Computed values

neutral aqueous hydrolysis of the Si–N linkage in a Si(OSiH3)(NH2)2-NHSiH3 cluster representing silicon oxynitride, associative route in pure H₂O, 3 explicit waters in addition to the reactants by LC-ωPBE-D3(BJ)/SMD//B3LYP-D4 (remark: this method missed its lab check; ωB97M-V's Si-N barriers are far below those from measured etch rates) => ΔG‡(25 °C, largest rise from reactants or any earlier minimum) 79.4 kJ mol⁻¹, log10(k_Eyring/s⁻¹) per bond at 25 °C in pure water -1.1
gaseous BeBr, name: beryllium monobromide by binary-encounter-Bethe (BEB) theory on Hartree-Fock orbitals with an ωB97M-V threshold (remark: not checked against measurements) => peak electron-impact total ionization cross section (TICS) 6.32 Å², E(σ_max) for electron-impact ionization 56 eV
amorphous In-Ga-Zn oxide (In:Ga:Zn = 1:3:6), O atom (neighbours Ga at 1.93 Å (which has 4 O), Zn at 2.00 Å (4 O), Zn at 2.00 Å (4 O), In at 2.51 Å (5 O); 2.87 Å from the defect) at an O vacancy (charge +2; the missing O was bonded to 1 In and 2 Zn; nearest metals In at 2.3 Å, Zn at 2.6 Å, Zn at 2.9 Å, Zn at 2.9 Å and Zn at 3.1 Å) by LAK on r2SCAN geometries (remark: such values missed their lab check; a learned potential made the glass; the sign means little, as η is near 1) => NQCC C_Q for ¹⁷O -2.26 MHz, electric-field-gradient (EFG) asymmetry η 0.94
adlayer of atomic Ru on Ru/Si-terminated CsCl-type RuSi(110), 0.97 nm² of surface per periodic cell by optB88-vdW//rev-vdW-DF2 (remark: not checked against measurements; lies above a mixture of thinner and denser layers in rev-vdW-DF2; the program warned about an electronic state) => E_f per adsorbate at 8.2 nm⁻² (average, referenced to bulk Ru) 1.12 eV, E_f per adsorbate at 14.4 nm⁻² (average, referenced to bulk Ru) 0.81 eV
Ru atom inserted into amorphous Zn2SiO4, q = 0, mean over supercells by r²SCAN (remark: a learned potential made the glass) => Bader charge of Ru at the start of migration 0.52 e, total magnetisation at the starting point of the migration path 0 μB, minimum Ru–neighbour separation at the beginning of the migration path 2.06 angstrom, glass strain energy at the initial minimum of the migration path 2.83 eV
ZnSe, substitutional phosphorus on the zinc site (P_Zn) by HSE06 (remark: a charge may not be stable; the host's gap may be too narrow) => (3+/2+) charge transition level above the VBM 0.27 eV, (3+/2+) charge transition level below the CBM 2.15 eV, (2+/+) charge transition level above the VBM 0.44 eV, (2+/+) charge transition level below the CBM 1.98 eV
a-InGaZnO4 at a low density of 5.24 g/cm³, O atom (neighbours Zn at 1.98 Å (which has 4 O), Zn at 2.04 Å (4 O), In at 2.16 Å (4 O), In at 2.17 Å (5 O); 3.47 Å from the defect) at an O vacancy holding one H (charge -1; as H on metal; the missing O was bonded to 1 In, 1 Ga and 1 Zn; nearest metals Ga at 1.7 Å, Zn at 1.9 Å, Zn at 2.9 Å, In at 3.2 Å and In at 3.6 Å) by r2SCAN ΔSCF (remark: not checked against measurements; a learned potential made the glass; it may ionize in a larger cell; metals trap two of the electrons, and in HSE06 such forms are almost never as stable as charge +1; without the cell's charged background, about 0.2 eV higher per unit of positive charge) => O 1s core-level shift (CLS) from the mean O binding energy in the pristine film -1.00 eV
undercoordinated Si atom with three O neighbours near the interface in model 3 of SiO2 on Si(001), 3.6 Å into the amorphous SiO2 from interface 2, total charge 0, reaction: Si• + NH3 → Si-NH2 + H by r2SCAN+rVV10 (remark: one path at one site in one model; the bonds that change differ from those named; not checked against measurements) => relative energy of the transition state (zero: separated neutral dangling bond and NH3 gas molecule) -0.17 eV
aqueous conversion of [In(C2H4NO2)2(H2O)2]⁺ (octahedral, singlet, ligand bound by 2 amine N and 2 carboxyl O) to [In(C2H4NO2)2(H2O)3]⁺ (capped octahedral, singlet, ligand bound by 2 amine N and 2 carboxyl O), balanced by liquid water; ligand, in any protonation state: glycinate by ωB97M-V/SMD//B3LYP-D4 with 12 explicit outer waters and a learned potential's vibrations (remark: not checked against measurements; unsure by about 10 kJ/mol) => Gibbs energy change under standard-state conditions at 25 °C 5.0 kJ mol⁻¹
C [P6_3/mmc], layered graphitic form, fully relaxed tensile deformation in the [10-10] direction by optB88-vdW => tensile Cauchy stress σ at a strain of 15% 95.7 GPa, tensile Cauchy stress σ at a strain of 17.5% 99.2 GPa, tensile Cauchy stress σ at a strain of 18.5% 99.6 GPa, tensile Cauchy stress σ at a strain of 20% 99.2 GPa, tensile Cauchy stress σ at a strain of 22.5% 96.6 GPa
H-passivated Si(111) (one H per top-layer Si) after substitution of Cl for H at 2.6 nm⁻², recoil ejection of Cl from the surface, outermost Cl atom with 1 Cl-Si bond to the surface, 4.929 eV recoil along the outward surface normal, 1.15 nm² cell, 0 K, single trajectory by r2SCAN molecular dynamics => height of the Cl atom above its initial position at 10.27 fs 0.51 angstrom, height of the Cl atom above its initial position at 22.81 fs 1.04 angstrom, height of the Cl atom above its initial position at 38.21 fs 1.55 angstrom, height of the Cl atom above its initial position at 55.81 fs 2.01 angstrom, height of the Cl atom above its initial position at 80.01 fs 2.51 angstrom
a-Si2N2O, reaction Si-N + NH3 → Si-NH2 + H-N of one molecule with one Si-N bond, one bond of length 1.87 Å, chosen for low product energy, between the attacked Si (bound to 1 O and 3 N) and the departing N (bound to 3 Si, at 89° and 153° to the bond) by r2SCAN+rVV10 (remark: this method missed its lab check on reaction energies; a learned potential made the glass) => reaction energy ΔE referenced to the isolated molecule and the bare glass, negative if favorable -1.15 eV
amorphous InGaZnO_x (In/Ga/Zn molar ratio 2/2/1), O atom (bonded to 1 Ga and 2 Zn at 1.85 to 2.01 Å), pristine, quenched model 2 by r²SCAN (remark: such values missed their lab check; a learned potential made the glass; the sign means little, as η is near 1) => NQCC C_Q for ¹⁷O -4.53 MHz, electric-field-gradient (EFG) asymmetry η 0.91
gas-phase dissociative electron attachment e⁻ + MgCp → Mg + Cp⁻ by r2SCAN-D4//ωB97X-D3(BJ) (remark: not checked against measurements) => thermochemical threshold at 0 K 0.44 eV
bare, unpassivated (-111) surface of the monoclinic polymorph of ZrO2, surface Zr atom (bonded to 6 O, and to F of the adsorbate; 1.3 Å below the adsorbate-free surface's top heavy atom) beside reacted HF (split into F (on Zr) and H (on O)), adsorbate coverage of 0.75 per nm² by r2SCAN ΔSCF on r2SCAN+rVV10 geometries (remark: its lab check passed, but had no case like this; its calibration, in a metal, may not carry over; other products may be lower; less sure for a transition metal in a compound) => Zr 3d5/2 XPS binding energy referred to the vacuum level of the surface before adsorption and calibrated to a single measured peak 186.87 eV
excess hydrogen atom in a-Ni50Zr50, average over structural realizations, fractional occupancy 0.5 at the lowest-energy site, at equilibrium in an ideal H2 atmosphere by RPBE on rescaled r2SCAN geometries (remark: the same calculation in r2SCAN missed its lab check on diffusion barriers; the glass itself settled at a site, which makes this unsure; a learned potential made the glass) => log10 gas pressure (bar, 25 °C) -14.6, log10 gas pressure (bar, 100 °C) -10.3, log10 gas pressure (bar, 400 °C) -2.6
gas-phase dissociative ionization e⁻ + SnCl2(OtBu) → SnCl(OtBu) + Cl⁺ + 2 e⁻ by B2GP-PLYP-D3(BJ)//ωB97X-D3(BJ) (remark: not checked against measurements) => thermochemical threshold at 0 K 14.63 eV
SiMe2(NMe2)2 adsorbed on amorphous HfO2 with 6.7 OH per nm², molecular adsorption, coverage 0.84 nm⁻² by r2SCAN+rVV10 (remark: not checked against measurements; one small patch, and a learned potential made the glass) => E_ads (negative for stable adsorption) -1.23 eV
aqueous conversion of [CoF2(H2O)4] (octahedral, quartet) to [CoF2(H2O)3] (trigonal bipyramidal, quartet), atom balance closed with H2O(liq) by LC-ωPBE-D3(BJ)/SMD//B3LYP-D4 with no outer waters (remark: not checked against measurements) => Gibbs energy change under standard-state conditions at 25 °C -3.8 kJ mol⁻¹
bare Ru(0001), C atom (in C9H9O3Ru; bonded to 2 H, C and Ru) of the adsorbed product of the step Ru(dmbd)(CO)3 → C9H9O3Ru* + H* (Ru(dmbd)(CO)3 dissociates at a C-H bond of one of the diene's methyls; dmbd = 2,3-dimethylbutadiene), coverage 0.99 per nm² by PBEsol ΔSCF on r2SCAN+rVV10 geometries (remark: its lab check passed, but had no case like this; the product may have lower forms) => C 1s binding energy (referenced to the Fermi level, calibrated to one measured line) 284.30 eV
gaseous GeH2Br, name: bromogermyl radical by binary-encounter-Bethe (BEB) theory on Hartree-Fock orbitals with an ωB97M-V threshold (remark: not checked against measurements) => peak electron-impact total ionization cross section (TICS) 8.47 Å², E(σ_max) for electron-impact ionization 58 eV
Sc-doped wurtzite AlN with Sc on 25% of cation sites, (0001) epitaxial film, -2% biaxial strain, alloy modeled by one Al36Sc12N48 SQS by r2SCAN+rVV10 => calculated density 3.437 g/cm^3, effective polar phonon frequency perpendicular to c 649 1/cm, effective polar phonon frequency (∥ c) 559 1/cm
gas-phase dissociative electron attachment e⁻ + 1,3-C4F6 → CF2CFCFCF⁻ + F, parent molecule: hexafluoro-1,3-butadiene by CCSD(T)//ωB97X-D3(BJ) (remark: not checked against measurements) => thermochemical threshold at 0 K 2.76 eV
polar orthorhombic (Pca21) ZrO2 with Ce on 6.25% of the cation sites, ε = +1% (biaxial), (001) film, Zr30Ce2O64 SQS supercell, uniform P reversal, spacer and polar layers trading places by r2SCAN+rVV10 (remark: not checked against measurements) => ferroelectric switching energy barrier 33.2 meV per formula unit, energy difference between the reversed and initial states at fixed dopant positions 0.0 meV per formula unit, ½ΔP on switching, c-axis component 47.2 μC/cm2